DFT results

Q: What does PBE0-D3(BJ) give for the gas-phase reaction La(dmap)3 → La(dmap)2 + dmap (dmap: 1-dimethylamino-2-propoxo) (remark: not checked against measurements; the functionals disagree widely)?
A: The bond dissociation enthalpy at 298 K is 487.4 kJ/mol and the reaction entropy at 298 K and 1 bar is 209 J/(mol K).

Q: What does ωB97M(2)//PBE0-D3(BJ) give for the gas-phase reaction AsCl2(SMe) → AsCl2 + SMe (remark: not checked against measurements)?
A: The bond dissociation enthalpy at 298 K is 244.5 kJ/mol.

Task: estimate the ωB97M-V//PBE0-D3(BJ) result for the gas-phase reaction SiH3(OiPr) → SiH3 + OiPr (remark: not checked against measurements).
Answer: bond dissociation enthalpy at 298 K 465.0 kJ/mol, Gibbs energy of reaction at 298 K and 1 bar 418 kJ/mol, Gibbs energy of reaction at 500 K and 1 bar 384 kJ/mol and Gibbs energy of reaction at 700 K and 1 bar 351 kJ/mol

Task: estimate the PBE0-D3(BJ) result for the gas-phase reaction Ba(OMe)2 → Ba(OMe) + OMe (remark: not checked against measurements).
Answer: bond dissociation enthalpy at 298 K 363.0 kJ/mol and reaction entropy at 298 K and 1 bar 112 J/(mol K)

Q: What does r²SCAN-D4//PBE0-D3(BJ) give for the gas-phase reaction GaEt2 → GaEt + Et (remark: not checked against measurements)?
A: The bond dissociation enthalpy at 298 K is 124.8 kJ/mol.

Q: What does PBE0-D3(BJ) give for the gas-phase reaction AlMe3(OMe2) → AlMe3 + Me2O (remark: this method missed its lab check)?
A: The bond dissociation enthalpy at 298 K is 78.1 kJ/mol and the reaction entropy at 298 K and 1 bar is 162 J/(mol K).

Q: What does PBE0-D3(BJ) give for the gas-phase reaction AlI3 → AlI2 + I (remark: not checked against measurements)?
A: The bond dissociation enthalpy at 298 K is 313.1 kJ/mol and the reaction entropy at 298 K and 1 bar is 141 J/(mol K).

Q: What does r²SCAN-D4//PBE0-D3(BJ) give for the gas-phase reaction Zr(SiCl3)(NMe2)3 → Zr(NMe2)3 + SiCl3 (remark: not checked against measurements)?
A: The bond dissociation enthalpy at 298 K is 300.9 kJ/mol.

Q: What does CCSD(T)//PBE0-D3(BJ) give for the gas-phase reaction GaEtCl2 → GaCl2 + Et (remark: not checked against measurements)?
A: The bond dissociation enthalpy at 298 K is 304.8 kJ/mol.

Task: estimate the PBE0-D3(BJ) result for the gas-phase reaction Pd(PMe3)2 → Pd(PMe3) + PMe3 (remark: not checked against measurements).
Answer: bond dissociation enthalpy at 298 K 160.4 kJ/mol and reaction entropy at 298 K and 1 bar 151 J/(mol K)

Q: What does ωB97M(2)//PBE0-D3(BJ) give for the gas-phase reaction YCp2Et → YCp2 + Et (remark: not checked against measurements)?
A: The bond dissociation enthalpy at 298 K is 275.3 kJ/mol.

Task: estimate the ωB97M-V//PBE0-D3(BJ) result for the gas-phase reaction HfCl4(AsH3) → HfCl4 + AsH3 (remark: not checked against measurements).
Answer: bond dissociation enthalpy at 298 K 27.9 kJ/mol, Gibbs energy of reaction at 298 K and 1 bar -12 kJ/mol, Gibbs energy of reaction at 500 K and 1 bar -40 kJ/mol and Gibbs energy of reaction at 700 K and 1 bar -68 kJ/mol